Calculations on Nb incorporated on the Si sublattice in 4H-SiC (P6₃mc) (4H, Si(k) site, neutral charge state, 1 unpaired electron, defect concentration 1 × 10²⁰ cm⁻³) with HSE06 (partly with r2SCAN force constants) + T-matrix and Boltzmann transport (remark: the same calculation in r2SCAN missed its lab check; leaves out scattering by the defect's spin or reorientation; rough, as its electronic state depends on the k-points; the force constants are rough) yield a mean phonon-defect scattering rate τ⁻¹ at 2 THz from the mass perturbation V_M alone of 0.46 ns⁻¹, a mean phonon-defect scattering rate τ⁻¹ at 3 THz from the mass perturbation V_M alone of 3.1 ns⁻¹, a mean phonon-defect scattering rate τ⁻¹ at 4 THz from the mass perturbation V_M alone of 16 ns⁻¹, a mean phonon-defect scattering rate τ⁻¹ at 6 THz from the mass perturbation V_M alone of 300 ns⁻¹, a mean phonon-defect scattering rate τ⁻¹ at 8 THz from the mass perturbation V_M alone of 94 ns⁻¹ and a mean phonon-defect scattering rate τ⁻¹ at 12 THz from the mass perturbation V_M alone of 60 ns⁻¹.